(11-20)-oriented TiPo surface (space group P6_3/mmc), 9.3 Å slab; rev-vdW-DF2 (remark: doubtful: it includes the strain energy of another functional's geometry); γ_surf 0.82 J/m2
(0001)-oriented Nb5Ta2 surface (space group R-3m), 13.3 Å slab; mBEEF (remark: doubtful: it includes the strain energy of another functional's geometry); γ_surf 2.61 J/m2
(100)-oriented PtTa8 surface (space group I4/mmm), 19.2 Å slab; optB88-vdW (remark: doubtful: it includes the strain energy of another functional's geometry); γ_surf 3.30 J/m2
(11-20)-oriented GaNiLa surface (space group P6_3/mmc), 4.3 Å slab; PET-OMat-S (machine-learned potential); γ_surf 1.00 J/m2
LaNiBi (space group F-43m), (110) surface, 7.0 Å film; HSE06 (remark: doubtful: it includes the strain energy of another functional's geometry); γ_surf 0.98 J/m2
KCNSe (space group P21/c), (010) surface, 11.2 Å film; BEEF-vdW (remark: doubtful: it includes the strain energy of another functional's geometry); γ_surf 0.17 J/m2
Ba2As (space group I4/mmm), (100) surface, 9.8 Å film; PBEsol; γ_surf 0.32 J/m2
(100)-oriented WHfS4 surface (space group P2_1), 16.9 Å slab; PET-MAD-S 1.6 (machine-learned potential); γ_surf 0.72 J/m2
Ba2Ca3Ag2 (space group C2/m), (110) surface, 8.4 Å film; HSE12s (remark: doubtful: it includes the strain energy of another functional's geometry); γ_surf 0.46 J/m2
(10-10)-oriented GaCu2PtSc4 surface (space group R-3m), 6.6 Å slab; HSE06 (remark: doubtful: it includes the strain energy of another functional's geometry); γ_surf 1.54 J/m2
(001)-oriented In2Au8Ge surface (space group Immm), 17.7 Å slab; r2SCAN; γ_surf 0.87 J/m2
(11-20)-oriented Zn2CdS2Te surface (space group P3m1), 4.1 Å slab; WC (remark: doubtful: it includes the strain energy of another functional's geometry); γ_surf 0.35 J/m2
FeRh2Al8 (space group Immm), (001) surface, 10.7 Å film; r2SCAN (remark: not the ground state); γ_surf 1.80 J/m2
(010)-oriented CuBSSe surface (space group Cc), 7.2 Å slab; r2SCAN+SOC (remark: doubtful: it includes the strain energy of another functional's geometry); γ_surf 0.37 J/m2
(10-10)-oriented GaZnNi2Sc4 surface (space group R-3m), 5.3 Å slab; PET-OMat-S (machine-learned potential); γ_surf 1.30 J/m2
(100)-oriented Rh2Ti2La surface (space group I4/mmm), 8.5 Å slab; PBEsol; γ_surf 1.78 J/m2
(010)-oriented NbTi5 surface (space group Amm2), 8.2 Å slab; r2SCAN+D3(BJ)-ATM (remark: doubtful: it includes the strain energy of another functional's geometry); γ_surf 2.20 J/m2
(100)-oriented AuCuCs2I6 surface (space group I4/mmm), 16.1 Å slab; HSE06; γ_surf 0.06 J/m2
(001)-oriented InTa4Se4S4 surface (space group F-43m), 10.4 Å slab; PET-MAD-S 1.6 (machine-learned potential); γ_surf 0.27 J/m2
(0001)-oriented Al3Co surface (space group P6_3/mmc), 3.7 Å slab; r2SCAN; γ_surf 1.82 J/m2
orthogersdorffite (NiAsS), (010) slab, 5.6 Å slab; r2SCAN+rVV10; γ_surf 0.97 J/m2
Ru2CoNiGe4 (space group Cm), (010) surface, 7.5 Å film; r2SCAN; γ_surf 1.63 J/m2
TbPd2Ge2 (space group I4/mmm), (100) surface, 8.4 Å film; PBEsol; γ_surf 1.41 J/m2
(100)-oriented Sn2YMg surface (space group I4/mmm), 6.8 Å slab; r2SCAN; γ_surf 0.69 J/m2
(110)-oriented NbK3Se2Te2 surface (space group Fmm2), 12.1 Å slab; HSE06; γ_surf 0.17 J/m2
(10-10)-oriented YSeF surface (space group P6_3/mmc), 10.5 Å slab; HSE06; γ_surf 0.85 J/m2
(100)-oriented WV surface (space group Cmmm), 4.6 Å slab; HSE06 (remark: doubtful: it includes the strain energy of another functional's geometry); γ_surf 3.97 J/m2
(001)-oriented AgPdO2 surface (space group P2/m), 8.4 Å slab; MACE-MPA-0+D3(BJ) (machine-learned potential); γ_surf 0.97 J/m2
(11-20)-oriented CdGeTeO6 surface (space group P312), 7.6 Å slab; PBEsol; γ_surf 1.36 J/m2
(10-11)-oriented α-Ti surface (space group P6_3/mmc), 15.4 Å slab; HISS (remark: doubtful: it includes the strain energy of another functional's geometry); γ_surf 2.28 J/m2 [measured: Ti (P63/mmc): mean surface energy = 1.7 J/m²]
HfTi3Pd2 (space group P4mm), (110) surface, 4.4 Å film; SevenNet-l3i5 (machine-learned potential); γ_surf 1.22 J/m2
HfCuGe2 (space group P4/nmm), (101) surface, 6.9 Å film; HSE06 (remark: doubtful: it includes the strain energy of another functional's geometry); γ_surf 1.76 J/m2